First-principles data

| compound | functional | remark | valence band step from the substrate to the film [eV] | conduction band step from the substrate to the film [eV] |
|---|---|---|---|---|
| BiOCl (001) (P4/nmm)/Sb2S3 (100) (Pnma) stack | r2SCAN+rVV10 with HSE06 band edges | - | -2.48 | -0.900 |
| Bi4Ge3O12 (100) (I-43d)/4H SiC (11-20) stack | r2SCAN+rVV10 with HSE06 band edges | - | -1.34 | 0.0962 |
| AlN (11-20) (P63mc)/AlP (110) (F-43m) stack | r2SCAN+rVV10 with HSE06 band edges | - | -1.73 | 1.65 |
| Ca2ZnN2 (001) (I4/mmm)/Gd2Ti2O7 (100) (Fd-3m) stack | r2SCAN+rVV10 with HSE06 band edges | 4f levels left out | 2.74 | -0.153 |
| GaP (110) (F-43m)/MoS2 (0001) (P63/mmc) stack | r2SCAN+rVV10 with HSE06 band edges | - | -0.144 | 0.622 |
| BaSiO3 (001) (P212121)/Si2N2O (110) (Cmc21) stack | r2SCAN+rVV10 with HSE06 band edges | - | -0.297 | -0.488 |
| Tm2O2S (0001) (P-3m1)/Ag3PS4 (010) (Pmn21) stack | r2SCAN+rVV10 with HSE06 band edges | 4f levels left out | -0.407 | 1.43 |
| Na2S (110) (Fm-3m)/BaS (100) (Fm-3m) stack | r2SCAN+rVV10 with HSE06 band edges | - | -0.0986 | 0.422 |
| Pnma YF3(010) on P63/mmc BN(0001) | r2SCAN+rVV10 with HSE06 band edges | - | -4.12 | 0.680 |
| SrSe (100) (Fm-3m)/KGa3 (112) (I-4m2) stack | r2SCAN+rVV10 with HSE06 band edges | - | -1.41 | 1.01 |
| LiF (100) (Fm-3m)/GaAs (100) (F-43m) stack | r2SCAN+rVV10 with HSE06 band edges | - | -5.87 | 4.68 |
| Ge2Sb2Te5 (0001) (P-3m1)/BeSe (110) (F-43m) stack | r2SCAN+rVV10 with HSE06 band edges | - | 1.76 | -1.24 |
| SrSnO3 (001) (Pnma)/InP (110) (F-43m) stack | r2SCAN+rVV10 with HSE06 band edges | - | -2.49 | -0.293 |
| Mg2NF (001) (I41/amd)/CsPbBr3 (010) (Pnma) stack | r2SCAN+rVV10 with HSE06 band edges | - | 0.215 | 2.22 |
| AlSb (110) (F-43m)/SrGd2O4 (001) (Pnma) stack | r2SCAN+rVV10 with HSE06 band edges | 4f levels left out | 2.63 | -0.901 |
| ZnO (10-10) (P63mc)/ScTaO4 (010) (P2/c) stack | r2SCAN+rVV10 with HSE06 band edges | - | 1.15 | -2.12 |